Simulation summary

[HISS] oxygen vacancy near the a-Al₂O₃/a-InGaZn₄O₇ interface, distance to interface 1 = 6.4 Å, in a-InGaZn₄O₇, nearest neighbors 1 × Ga, 1 × In, 2 × Zn (remark: one site in one model; a metastable level in HSE06; the glass itself may hold the carrier; not converged with the cell's size; a lower structure may be missing; the same calculation in HSE06 missed its lab check): Et − Ev (+2/+1), a-InGaZn₄O₇ = 2.94 eV
[r2SCAN meta-GGA] oxygen vacancy with 2 incorporated hydrogen atoms near the interface of amorphous HfO₂ on amorphous InGaZn₄O₇, 1.8 angstroms inside the InGaZn₄O₇ (amorphous) from interface 1 (remark: one site in one model; one charge is only metastable; the glass itself may hold the carrier; the passivant doesn't stay bonded at the defect; its depth differs with its charge; the same calculation in HSE06 missed its lab check): Et − Ev (+4/+2), a-InGaZn₄O₇ = 1.88 eV